| crystal | symmetry | case | method | theoretical bandgap [eV] | experiment |
|---|---|---|---|---|---|
| Ga2SSe2 | Cm, no. 8 | (010) facet, 7.5 Å film | LDA | 2.07 | - |
| Co2Ni3Pt | Pm, no. 6 | - | r²SCAN | 0.00 | - |
| As2MgZr2 | P4/mbm, no. 127 | (101) facet, 12.8 Å film | HSE06 | 0.00 | - |
| CuPt2 | Cmcm, no. 63 | (010) facet, 11.5 Å film | LDA | 0.00 | - |
| CeO2 | - | (111) surface slab, about 9 Å thick | r²SCAN | 2.19 | - |
| AlN | F-43m | - | r2SCAN0 | 5.71 | band gap = 5.34 eV (zinc blende, indirect) |
| AsCu3Te4 | Pmn2_1, no. 31 | (110) facet, 10.9 Å film | PBEsol | 0.00 | - |
| InTi8 | I4/mmm, no. 139 | - | SG4 | 0.00 | - |
| BiP3Y4 | Pm-3m, no. 221 | - | LAK | 0.00 | - |
| ScNiGa2 | Cmcm | - | optB88-vdW | 0.00 | - |
| Ti3MoIr | Cmcm | (001) surface, 6.6 Å film | HSE06 | 0.00 | - |
| AuH2Li | R-3m, no. 166 | (11-20) facet, 11.0 Å film | PBEsol | 0.60 | - |
| ZrSnTe3S | - | sheet | HSE12s | 0.00 | - |
| Hg2O3Zn | Cmc2_1, no. 36 | (100) facet, 5.3 Å film | HISS | 3.59 | - |
| CuNiRu2 | P4/mmm, no. 123 | (110) facet, 3.6 Å film | PBEsol | 0.00 | - |
| InRh8 | I4/mmm, no. 139 | (100) facet, 8.1 Å film | r2SCAN+rVV10 | 0.00 | - |
| γ-H4IN | - | - | vdW-DF2 | 3.23 | - |
| Al3Ge2PdSr3 | P-62m, no. 189 | - | r²SCAN | 0.00 | - |
| AuBa4Sr | P2_1/m, no. 11 | (010) facet, 16.7 Å film | HSE06 | 0.00 | - |
| AgBS2 | P2_1, no. 4 | - | HISS | 2.49 | - |
| CoNiRu | I4mm, no. 107 | (110) facet, 10.8 Å film | HSE06 | 0.00 | - |
| CoRh | P4/mmm, no. 123 | (110) facet, 9.2 Å film | HSE06 | 0.00 | - |
| CuPt5 | C2/m, no. 12 | - | WC | 0.00 | - |
| Se5Zr | Cmcm, no. 63 | nanosheet, 2 layers | r2SCAN+D3(BJ) | 0.00 | - |
| CdCl2O2Pb2 | C2/m, no. 12 | nanosheet, 2 layers | HSE06 | 3.65 | - |
| chalcopyrite BCuSe2 | - | (110) facet, 7.4 Å film | PBEsol | 1.04 | - |
| CoMn3 | - | (0001) surface slab, about 8 Å thick, with Ir for the outermost Co | PBEsol | 0.00 | - |
| Y2Se2Te | Immm | (010) surface, 8.4 Å film | GW (G0W0 from PBEsol) | 3.03 | - |
| FLuO3Se | P2_1/m, no. 11 | (100) facet, 8.5 Å film | TM | 4.30 | - |
| Al3HfScZn | R3m, no. 160 | - | LDA | 0.00 | - |
| BeN2OSr3 | P4/mmm, no. 123 | (110) facet, 7.9 Å film | r²SCAN | 1.21 | - |
| Al2O3 | C2/c, no. 15 | - | optB86b-vdW | 4.76 | Al2O3 (phase not stated): band gap = 9.0 eV |